Calculated properties

polar Pca2₁ phase of Hf0.5Zr0.5O2 with 3.12 cat.% Zn and compensating vacancies on 1.56% of O sites, (111) film, +2% biaxial strain, Zr16Hf15ZnO63 SQS cell, homogeneous polarization switching with polar and spacer layers interchanged by r²SCAN+rVV10 (remark: another path to the same state is lower) => VTS per cation 35.82 Å³, theoretical Eg (at the transition state) 4.0 eV
polar orthorhombic (Pca21) ZrO2 with Ce on 12.5% of the cation sites, Zr28Ce4O64 SQS supercell, one configuration, matched to the polar phase's (111) plane at -2% biaxial strain, own lowest-energy orientation by r²SCAN+rVV10 => crystal volume per cation-sublattice site 34.18 Å³, average in-plane normal stress, (σ1 + σ2)/2, tension positive -7.1 GPa
antipolar orthorhombic Hf0.5Zr0.5O2 (space group Pbca) with substitutional magnesium at 3.12% of cation sites, charge-compensating vacancies at 1.56% of O sites and uncompensated vacancies at another 1.56% of O sites, fully relaxed Zr16Hf15MgO62 supercell, one special quasi-random structure by r²SCAN+rVV10 => crystal volume per cation-sublattice site 33.24 Å³
Zn/Ti co-doped rocksalt Al0.67Sc0.33N with 8.33% Zn and 8.33% Ti on the cation sites, fully relaxed Al24Sc16Ti4Zn4N48 supercell, one special quasi-random structure by r²SCAN+rVV10 => crystal volume per cation-sublattice site 19.19 Å³
polar Pca2₁ phase of HfO2 with 6.25 cat.% Mg and compensating vacancies on 3.12% of O sites, film orientation (001), biaxial strain -2%, one Hf30Mg2O62 SQS, switching path: uniform, via tetragonal by r²SCAN+rVV10 (remark: the tetragonal structure is distorted) => VTS per cation 32.10 Å³, theoretical Eg (at the transition state) 4.7 eV
polar orthorhombic (Pca21) HfO2 with Ce on 12.5% of the cation sites, (001) film, -2% biaxial strain, Hf28Ce4O64 SQS cell, homogeneous polarization switching with polar and spacer layers interchanged by r²SCAN+rVV10 => VTS per cation 33.17 Å³, theoretical Eg (at the transition state) 2.6 eV
polar Pca2₁ phase of ZrO2 with 6.25 cat.% Eu and compensating vacancies on 1.56% of O sites, fully relaxed Zr30Eu2O63 supercell, one special quasi-random structure by r²SCAN+rVV10 => crystal volume per cation-sublattice site 34.43 Å³, average polar distortion amplitude per anion, measured from the fluorite positions 0.259 Å
polar Pca2₁ phase of Hf0.75Zr0.25O2 with 6.25 cat.% Mg and compensating vacancies on 3.12% of O sites, cell relaxed to zero stress, single Hf23Zr7Mg2O62 SQS, lowest-energy polarization inversion path found with no imposed uniformity, 32 f.u. by r²SCAN+rVV10 => VTS per cation 33.26 Å³, theoretical Eg (at the transition state) 4.6 eV
polar orthorhombic (Pca21) HfO2 with Li on 6.25% of the cation sites and compensating vacancies on 4.69% of the O sites, stress-free, one quasi-random Hf30Li2O61 cell, lowest unconstrained path found for polarization reversal in 32 formula units by r²SCAN+rVV10 => VTS per cation 33.19 Å³, theoretical Eg (at the transition state) 4.7 eV
sphalerite-structure GaN:(Ca,Sn) with 16.7 at.% Ca and 16.7 at.% Sn relative to all cations, fully relaxed Ga32Ca8Sn8N48 supercell, one special quasi-random structure by r²SCAN+rVV10 => crystal volume per cation-sublattice site 25.69 Å³
wurtzite GaN with Zn on 4.17% of the cation sites and Ge on 4.17% of the cation sites, stress-free, one quasi-random Ga44Zn2Ge2N48 cell, uniform polarization reversal through the layered hexagonal structure by r²SCAN+rVV10 => VTS per cation 22.21 Å³, c/a ratio in the transition-state geometry 1.427, theoretical Eg (at the transition state) 1.8 eV
polar orthorhombic (Pca21) Hf0.5Zr0.5O2 with Y on 12.5% of the cation sites and Mo on 6.25% of the cation sites, stress-free, one quasi-random Hf13Zr13Y4Mo2O64 cell, uniform polarization reversal through the tetragonal structure by r²SCAN+rVV10 (remark: the tetragonal structure is distorted) => VTS per cation 34.44 Å³, theoretical Eg (at the transition state) 2.3 eV